First-principles data

- the transition state of the gas-phase reaction Hf(MeCp)2(CH3)2 + SiH(NH2)3 → HfH(MeCp)2(CH3) + Si(CH3)(NH2)3, singlet path; second reactant: a molecular model of a hydride on nitride; surface modeled: silicon nitride: ωB97X-D3(BJ) interatomic distance R(Hf-C) of the cleaving bond 2.76 angstrom, bond order (Mayer) of the Hf–C bond undergoing cleavage 0.20, interatomic distance R(Si-H) of the cleaving bond 1.70 angstrom, bond order (Mayer) of the Si–H bond undergoing cleavage 0.39, length of the forming Hf–H bond 1.88 angstrom, Mayer bond order between the bond-forming Hf and H atoms 0.54
- transition state of the gas-phase reaction Hf(MeCp)2(CH3)2 + Si(OH)2(OSiH3)2 → Hf(OSi(OH)(OSiH3)2)(MeCp)2(CH3) + CH4, singlet path; second reactant: a molecular model of a geminal silanol; surface modeled: silica: ωB97X-D3(BJ) interatomic distance R(Hf-C) of the cleaving bond 2.51 angstrom, bond order (Mayer) of the Hf–C bond undergoing cleavage 0.76, interatomic distance R(H-O) of the cleaving bond 1.05 angstrom, bond order (Mayer) of the H–O bond undergoing cleavage 0.60, length of the forming Hf–O bond 2.34 angstrom, Mayer bond order between the bond-forming Hf and O atoms 0.32